Compound & Case & Theory & Remark & Result \\
\hline
the aqueous oxidation of the Si-H bond of SiH(SiH3)2-H (a cluster model of silicon) by H2SO5 & 3 further explicit waters, etchant at 1 mol/L, its parts already together, one-step oxidation & ωB97M-V/C-PCM//B3LYP-D4 & this method missed its lab check & Gibbs energy of the reactant complex relative to the separated reactants (25 °C) 36.5 kJ/mol; Gibbs energy of the product complex relative to the separated reactants (25 °C) -396.4 kJ/mol \\
breaking of the Si-Si bond by HF in aqueous solution (SiGe modeled as the cluster SiH$_{2}$(OH)-Si(GeH$_{3}$)$_{3}$) & 3 additional explicit water molecules, 1 M etchant, associative mechanism & ωB97M-V/SMD//B3LYP-D4 & this method missed its lab check & Gibbs energy of the reactant complex relative to the separated reactants (25 °C) 21.7 kJ/mol; Gibbs energy of the first transition state relative to the separated reactants (Si-F forms and 2 H transfers, 25 °C) 55.7 kJ/mol; Gibbs energy of the first intermediate relative to the separated reactants (adduct, 25 °C) 49.6 kJ/mol; Gibbs energy of the second transition state relative to the separated reactants (Si-Si breaks, 25 °C) 61.5 kJ/mol; Gibbs energy of the second intermediate relative to the separated reactants (with the bond broken and a new group on the center, 25 °C) 53.2 kJ/mol; Gibbs energy of the third transition state relative to the separated reactants (2 H transfers, 25 °C) 55.5 kJ/mol \\
Si–N bond cleavage in the silicon nitride cluster model SiF$_{3}$-N(SiH$_{3}$)$_{2}$ by HF with acetic acid in aqueous solution & 3 more waters included explicitly, 1 mol dm⁻³ etchant with its components already associated, proceeds associatively & ωB97M-V/SMD//B3LYP-D4 & this method missed its lab check & Gibbs energy of the reactant complex relative to the separated reactants (25 °C) 25.6 kJ/mol; Gibbs energy of the first transition state relative to the separated reactants (Si-F forms and H transfer, 25 °C) 27.7 kJ/mol; Gibbs energy of the first intermediate relative to the separated reactants (adduct, 25 °C) -6.4 kJ/mol; Gibbs energy of the second transition state relative to the separated reactants (H transfer, 25 °C) 24.1 kJ/mol; Gibbs energy of the second intermediate relative to the separated reactants (adduct, 25 °C) 1.2 kJ/mol; Gibbs energy of the third transition state relative to the separated reactants (Si-O forms, 25 °C) 9.8 kJ/mol \\
aqueous-phase hydrolysis of the Si-O linkage by H$_{3}$O⁺ in the SiF$_{3}$-OSi(OH)$_{3}$ cluster representing SiO$_{2}$ & 3 additional explicit water molecules, 1 M etchant, associative mechanism & r2SCAN-D4/SMD//B3LYP-D4 & this method missed its lab check; probably too high, as the hydronium must stay beside the bond & Gibbs energy of the reactant complex relative to the separated reactants (25 °C) 29.0 kJ/mol; Gibbs energy of the first transition state relative to the separated reactants (Si-O forms, 25 °C) 48.7 kJ/mol; Gibbs energy of the first intermediate relative to the separated reactants (adduct, 25 °C) 38.0 kJ/mol; Gibbs energy of the second transition state relative to the separated reactants (2 H transfers, 25 °C) 44.0 kJ/mol; Gibbs energy of the second intermediate relative to the separated reactants (adduct, 25 °C) 49.1 kJ/mol; Gibbs energy of the third transition state relative to the separated reactants (H transfer, 25 °C) 56.4 kJ/mol \\
the aqueous cleavage of the Si-O bond of SiF3-OB(OH)3⁻ (a cluster model of borosilicate glass) by F⁻ & 3 further explicit waters, etchant at 1 mol/L, associative path & LC-ωPBE-D3(BJ)/SMD//B3LYP-D4 & this method missed its lab check; continuum solvation is poor at so high a charge & Gibbs energy of the reactant complex relative to the separated reactants (25 °C) 45.6 kJ/mol; Gibbs energy of the first transition state relative to the separated reactants (Si-F forms, 25 °C) 50.7 kJ/mol; Gibbs energy of the first intermediate relative to the separated reactants (adduct, 25 °C) 5.5 kJ/mol; Gibbs energy of the second transition state relative to the separated reactants (Si-O forms, 25 °C) 38.6 kJ/mol; Gibbs energy of the second intermediate relative to the separated reactants (adduct, 25 °C) 18.6 kJ/mol; Gibbs energy of the third transition state relative to the separated reactants (2 H transfers, 25 °C) 48.7 kJ/mol \\
NH$_{3}$-facilitated water attack on cluster-modeled MoO$_{3}$ (MoO$_{2}$(OH)-OMoO$_{2}$OH) with Mo-O bond rupture in an aqueous medium & hydrolysis in 1 M etchant with 3 extra explicit solvent waters & LC-ωPBE-D3(BJ)/SMD//B3LYP-D4 & this method missed its lab check; includes the metal's uptake of water; the metal may hold too few waters; forms with a further bridge, which can be much lower, were left out & Gibbs energy of the reactant complex relative to the separated reactants (25 °C) -63.0 kJ/mol; Gibbs energy of the transition state relative to the separated reactants (Mo-O breaks and H transfer, 25 °C) -26.6 kJ/mol; Gibbs energy of the product complex relative to the separated reactants (25 °C) -36.6 kJ/mol \\
breaking of the gallium–oxygen bond by H$_{3}$PO$_{4}$ in water in the Ga(OH)$_{2}$(H$_{2}$O)–OSn(OH)$_{3}$ cluster model of indium, gallium, zinc or tin oxide (for example IGZO or ITO) & 3 additional explicit waters, etchant concentration 1 mol/L, via initial coordination of the entering group to the metal & ωB97M-V/SMD//B3LYP-D4 & this method missed its lab check; includes the metal's uptake of water; the metal may hold too few waters; forms with a further bridge, which can be much lower, were left out & Gibbs energy of the reactant complex relative to the separated reactants (25 °C) -70.0 kJ/mol; Gibbs energy of the first transition state relative to the separated reactants (Ga-O forms and H transfer, 25 °C) -67.5 kJ/mol; Gibbs energy of the intermediate relative to the separated reactants (with the bond whole and a new group other than water on the metal, 25 °C) -92.5 kJ/mol; Gibbs energy of the product complex relative to the separated reactants (25 °C) -67.1 kJ/mol \\
aqueous-phase scission of the silicon–germanium bond in SiH$_{2}$(GeH$_{3}$)-GeH$_{3}$ (a molecular model for SiGe) by the H$_{2}$F$_{3}$⁻ ion & 3 additional explicit water molecules, 1 M etchant, associative mechanism & LC-ωPBE-D3(BJ)/SMD//B3LYP-D4 & this method missed its lab check & Gibbs energy of the reactant complex relative to the separated reactants (25 °C) 29.0 kJ/mol; Gibbs energy of the first transition state relative to the separated reactants (Si-F forms and 2 H transfers, 25 °C) 74.3 kJ/mol; Gibbs energy of the first intermediate relative to the separated reactants (adduct, 25 °C) 68.4 kJ/mol; Gibbs energy of the second intermediate relative to the separated reactants (with the bond broken and a new group on the center, 25 °C) 105.8 kJ/mol; Gibbs energy of the third transition state relative to the separated reactants (4 H transfers, 25 °C) 105.8 kJ/mol; Gibbs energy of the product complex relative to the separated reactants (25 °C) -33.5 kJ/mol \\
breaking of the Si-Si bond by HF in aqueous solution (SiGe modeled as the cluster SiH(GeH$_{3}$)(SiH$_{3}$)-SiH$_{3}$) & 3 additional explicit water molecules, 1 M etchant, associative mechanism & ωB97M-V/SMD//B3LYP-D4 & this method missed its lab check & Gibbs energy of the reactant complex relative to the separated reactants (25 °C) 30.5 kJ/mol; Gibbs energy of the intermediate relative to the separated reactants (adduct, 25 °C) 83.8 kJ/mol; Gibbs energy of the second transition state relative to the separated reactants (Si-Si breaks and H transfer, 25 °C) 121.0 kJ/mol; Gibbs energy of the product complex relative to the separated reactants (25 °C) -40.9 kJ/mol \\
the aqueous cleavage of the Sn-O bond of Sn(OH)3-OGa(OH)2(H2O) (a cluster model of an oxide of In, Ga, Zn or Sn, such as IGZO or ITO) by water & 3 further explicit waters, in pure water, hydrolysis & PBE0-D3(BJ)/SMD//B3LYP-D4 & this method missed its lab check; includes the metal's uptake of water; the metal may hold too few waters; forms with a further bridge, which can be much lower, were left out & Gibbs energy of the reactant complex relative to the separated reactants (25 °C) -54.7 kJ/mol; Gibbs energy of the transition state relative to the separated reactants (Sn-O breaks, 25 °C) -17.3 kJ/mol; Gibbs energy of the product complex relative to the separated reactants (25 °C) -35.3 kJ/mol \\
Si–C bond cleavage in the SiC or SiCO cluster model Si(OH)$_{3}$-CH$_{2}$SiH$_{3}$ by F⁻ in aqueous solution & 4 additional explicit water molecules, 1 M etchant, associative mechanism & ωB97M-V/C-PCM//B3LYP-D4 & this method missed its lab check & Gibbs energy of the reactant complex relative to the separated reactants (25 °C) 6.5 kJ/mol; Gibbs energy of the first transition state relative to the separated reactants (Si-F forms, 25 °C) 47.3 kJ/mol; Gibbs energy of the intermediate relative to the separated reactants (adduct, 25 °C) 33.0 kJ/mol; Gibbs energy of the second transition state relative to the separated reactants (Si-C breaks and H transfer, 25 °C) 128.3 kJ/mol; Gibbs energy of the product complex relative to the separated reactants (25 °C) -65.2 kJ/mol \\
the aqueous cleavage of the Ge-O bond of GeCl3-OGeH3 (a cluster model of GeO2) by H2O2 (keeping its O-O bond) & 3 further explicit waters, etchant at 1 mol/L, associative path & LC-ωPBE-D3(BJ)/SMD//B3LYP-D4 & this method missed its lab check & Gibbs energy of the reactant complex relative to the separated reactants (25 °C) 31.0 kJ/mol; Gibbs energy of the first transition state relative to the separated reactants (Ge-O forms, 25 °C) 53.5 kJ/mol; Gibbs energy of the first intermediate relative to the separated reactants (adduct, 25 °C) 36.8 kJ/mol; Gibbs energy of the second transition state relative to the separated reactants (H transfer, 25 °C) 50.7 kJ/mol; Gibbs energy of the second intermediate relative to the separated reactants (adduct, 25 °C) 44.0 kJ/mol; Gibbs energy of the third transition state relative to the separated reactants (H transfer, 25 °C) 50.0 kJ/mol \\
the aqueous cleavage of the Sn-O bond of Sn(OH)3-OSi(OH)3 (a cluster model of a silicate of Sn) by HF & 3 further explicit waters, etchant at 1 mol/L, a path on which the metal first binds the new group & r2SCAN-D4/SMD//B3LYP-D4 & this method missed its lab check; includes the metal's uptake of water; the metal may hold too few waters; forms with a further bridge, which can be much lower, were left out & Gibbs energy of the reactant complex relative to the separated reactants (25 °C) -56.7 kJ/mol; Gibbs energy of the first transition state relative to the separated reactants (Sn-F forms and 2 H transfers, 25 °C) -7.0 kJ/mol; Gibbs energy of the intermediate relative to the separated reactants (with the bond whole and a new group other than water on the metal, 25 °C) -50.6 kJ/mol; Gibbs energy of the second transition state relative to the separated reactants (Sn-O breaks, 25 °C) -29.7 kJ/mol; Gibbs energy of the product complex relative to the separated reactants (25 °C) -61.0 kJ/mol \\
aqueous-phase scission of the Si-O linkage by HF with H$_{3}$O⁺ in the Si(CH$_{3}$)$_{2}$(OH)-OSi(OH)$_{3}$ cluster representing a low-κ organosilicate dielectric & 3 extra explicit H2O, [preassociated etchant] = 1 M, direct route, no adduct & ωB97M-V/SMD//B3LYP-D4 & this method missed its lab check & Gibbs energy of the reactant complex relative to the separated reactants (25 °C) 15.2 kJ/mol; Gibbs energy of the transition state relative to the separated reactants (Si-F forms, Si-O breaks and 3 H transfers, 25 °C) 77.2 kJ/mol; Gibbs energy of the product complex relative to the separated reactants (25 °C) 5.8 kJ/mol \\
the aqueous oxidation of the Ge-Ge bond of Ge(GeH3)3-GeH3 (a cluster model of germanium) by peracetic acid & 3 further explicit waters, etchant at 1 mol/L, one-step oxidation & LC-ωPBE-D3(BJ)/SMD//B3LYP-D4 & this method missed its lab check & Gibbs energy of the reactant complex relative to the separated reactants (25 °C) 21.9 kJ/mol; Gibbs energy of the transition state relative to the separated reactants (2 Ge-O bonds form, Ge-Ge breaks and O-O breaks, 25 °C) 176.0 kJ/mol; Gibbs energy of the product complex relative to the separated reactants (25 °C) -320.2 kJ/mol \\
aqueous reaction Si(OH)$_{3}$-N(SiH$_{3}$)$_{2}$ + NH$_{2}$O⁻ (Si–N scission, SiN_x cluster model) & 3 additional explicit water molecules, 1 M etchant, associative mechanism & ωB97M-V/C-PCM//B3LYP-D4 & this method missed its lab check & Gibbs energy of the reactant complex relative to the separated reactants (25 °C) -39.7 kJ/mol; Gibbs energy of the first transition state relative to the separated reactants (Si-O forms, 25 °C) 10.5 kJ/mol; Gibbs energy of the intermediate relative to the separated reactants (adduct, 25 °C) -12.1 kJ/mol; Gibbs energy of the second transition state relative to the separated reactants (Si-N breaks, 25 °C) 35.1 kJ/mol; Gibbs energy of the product complex relative to the separated reactants (25 °C) -44.0 kJ/mol \\
aqueous-phase hydrolysis of the Si-N linkage by H$_{3}$O⁺ in the Si(CH$_{2}$SiH$_{3}$)(OH)$_{2}$-NHSiH$_{3}$ cluster representing SiCN & 3 additional explicit water molecules, 1 M etchant, associative mechanism & ωB97M-V/C-PCM//B3LYP-D4 & this method missed its lab check & Gibbs energy of the reactant complex relative to the separated reactants (25 °C) 14.7 kJ/mol; Gibbs energy of the first transition state relative to the separated reactants (Si-O forms, 25 °C) 34.9 kJ/mol; Gibbs energy of the intermediate relative to the separated reactants (adduct, 25 °C) 24.4 kJ/mol; Gibbs energy of the second transition state relative to the separated reactants (Si-N breaks and H transfer, 25 °C) 44.0 kJ/mol; Gibbs energy of the product complex relative to the separated reactants (25 °C) -36.0 kJ/mol \\
aqueous-phase scission of the germanium–silicon bond in GeF$_{3}$-SiH$_{3}$ (a molecular model for SiGe) by the OH⁻ ion & 3 additional explicit water molecules, 1 M etchant, associative mechanism & ωB97M-V/C-PCM//B3LYP-D4 & this method missed its lab check & Gibbs energy of the reactant complex relative to the separated reactants (25 °C) 41.3 kJ/mol; Gibbs energy of the intermediate relative to the separated reactants (adduct, 25 °C) -77.7 kJ/mol; Gibbs energy of the second transition state relative to the separated reactants (Ge-O forms, Ge-Si breaks and H transfer, 25 °C) 70.8 kJ/mol; Gibbs energy of the product complex relative to the separated reactants (25 °C) -107.0 kJ/mol \\
GeH$_{2}$(GeH$_{3}$)-GeH$_{3}$ + HOCl reaction in water (Ge–Ge bond oxidation, Ge cluster model) & one-step oxidation, [etchant] = 1 M, 3 extra explicit H2O & PBE0-D3(BJ)/SMD//B3LYP-D4 & this method missed its lab check & Gibbs energy of the reactant complex relative to the separated reactants (25 °C) 25.8 kJ/mol; Gibbs energy of the transition state relative to the separated reactants (2 Ge-O bonds form, Ge-Ge breaks, O-Cl breaks and H transfer, 25 °C) 119.8 kJ/mol; Gibbs energy of the product complex relative to the separated reactants (25 °C) -262.1 kJ/mol \\
the aqueous cleavage of the Si-N bond of Si(NH2)2(OH)-NHSiH3 (a cluster model of silicon nitride) by HF with H3O⁺ & 3 further explicit waters, etchant at 1 mol/L, its parts already together, associative path & PBE0-D3(BJ)/SMD//B3LYP-D4 & this method missed its lab check & Gibbs energy of the reactant complex relative to the separated reactants (25 °C) -31.6 kJ/mol; Gibbs energy of the first transition state relative to the separated reactants (Si-F forms and H transfer, 25 °C) -11.1 kJ/mol; Gibbs energy of the first intermediate relative to the separated reactants (adduct, 25 °C) -52.3 kJ/mol; Gibbs energy of the second intermediate relative to the separated reactants (adduct, 25 °C) -106.3 kJ/mol; Gibbs energy of the third transition state relative to the separated reactants (Si-O forms, 25 °C) -72.2 kJ/mol; Gibbs energy of the third intermediate relative to the separated reactants (adduct, 25 °C) -88.8 kJ/mol \\
Si-N cleavage reaction in the SiN_x wet etch by aqueous NH$_{3}$ (model cluster Si(OH)$_{3}$-NHSiH$_{3}$) & 3 additional explicit water molecules, 1 M etchant, associative mechanism & LC-ωPBE-D3(BJ)/SMD//B3LYP-D4 & this method missed its lab check & Gibbs energy of the reactant complex relative to the separated reactants (25 °C) 14.6 kJ/mol; Gibbs energy of the first transition state relative to the separated reactants (Si-O forms and H transfer, 25 °C) 59.5 kJ/mol; Gibbs energy of the first intermediate relative to the separated reactants (adduct, 25 °C) 54.7 kJ/mol; Gibbs energy of the second transition state relative to the separated reactants (H transfer, 25 °C) 59.9 kJ/mol; Gibbs energy of the second intermediate relative to the separated reactants (adduct, 25 °C) 32.6 kJ/mol; Gibbs energy of the third transition state relative to the separated reactants (Si-N forms, 25 °C) 85.3 kJ/mol \\
reaction of aqueous HCl with SiH(SiH$_{3}$)$_{2}$-H (a cluster model of silicon) that breaks the Si-H bond & 3 extra explicit H2O, [preassociated etchant] = 1 M, direct route, no adduct & r2SCAN-D4/SMD//B3LYP-D4 & this method missed its lab check & Gibbs energy of the reactant complex relative to the separated reactants (25 °C) 30.1 kJ/mol; Gibbs energy of the transition state relative to the separated reactants (Si-Cl forms, Si-H breaks and 2 H transfers, 25 °C) 97.8 kJ/mol; Gibbs energy of the product complex relative to the separated reactants (25 °C) -4.6 kJ/mol \\
Si–Ge bond cleavage in SiH$_{2}$(GeH$_{3}$)-GeH$_{3}$ (SiGe cluster model) by two HF molecules in aqueous solution & 3 extra explicit H2O, [preassociated etchant] = 1 M, direct route, no adduct & ωB97M-V/C-PCM//B3LYP-D4 & this method missed its lab check & Gibbs energy of the reactant complex relative to the separated reactants (25 °C) 43.9 kJ/mol; Gibbs energy of the transition state relative to the separated reactants (Si-F forms, Si-Ge breaks and 5 H transfers, 25 °C) 121.9 kJ/mol; Gibbs energy of the product complex relative to the separated reactants (25 °C) -25.7 kJ/mol \\
aqueous cleavage of the Si-O bond of Si(CH2Cl)(OH)2-OSiH3 (a cluster model of a low-k film or a silane's monolayer) by HF2⁻ & 3 additional explicit water molecules, 1 M etchant, associative mechanism & r2SCAN-D4/SMD//B3LYP-D4 & this method missed its lab check & Gibbs energy of the reactant complex relative to the separated reactants (25 °C) 5.5 kJ/mol; Gibbs energy of the first transition state relative to the separated reactants (Si-F forms and H transfer, 25 °C) 41.8 kJ/mol; Gibbs energy of the intermediate relative to the separated reactants (adduct, 25 °C) 27.0 kJ/mol; Gibbs energy of the second transition state relative to the separated reactants (Si-O breaks and H transfer, 25 °C) 49.1 kJ/mol; Gibbs energy of the product complex relative to the separated reactants (25 °C) 6.9 kJ/mol \\